DFT results

CuNi₃Si₂ (P6/mmm)
functional: HSE06
remark: doubtful: it includes the strain energy of another functional's geometry
formation energy: -0.2 eV per atom

KCsAsH (P3m1)
functional: HSE06
formation energy: -0.4 eV per atom